Calculated properties

compound & symmetry & system & theory & remark & result \\
\hline
SnSSe & P3m1, No. 156 & on the lattice of GeSSe & PBE+D3(BJ) & doubtful & elastic constant C11 184.0 GPa \\
ordered W$_{0.5}$Mo$_{0.5}$O$_2$ & P$\bar{6}$m2, No. 187 & -0.5% uniaxial strain along [1-100] & PBE+D3(BJ) & without LO-TO splitting & highest zone-center phonon frequency 724 cm⁻¹ \\
Zr$_2$CN & P4/mmm, No. 123 & - & DFT (r2SCAN) & - & lowest optical phonon at the zone centre (negative if imaginary) 212.5 cm⁻¹ \\
chalcopyrite ZnSiAs$_2$ & I$\bar{4}$2d, No. 122 & -2% biaxial strain in the (001) plane & DFT-PBEsol & - & lowest optical phonon at the zone centre (negative if imaginary) 68.55 cm⁻¹ \\